{"compound": "Cu", "space_group": "Fm-3m, No. 225", "system": "cleavage along a (111) plane doped with Sn at Cu sites, Sn coverage 2.01 atoms nm⁻² or 1 per 9 primitive 1×1 cells, no net cell charge, cleavage through a 2.06 Å interlayer gap", "method": "r²SCAN+rVV10 on r²SCAN geometries", "remark": "the same calculation in r2SCAN missed its lab check", "change in the relaxed work of separation per Sn atom (its segregation energy from the crystal to the new surface, negative if it embrittles) [eV]": -1.56, "relative change in the relaxed work of separation (from the pure crystal's) [%]": -13.5}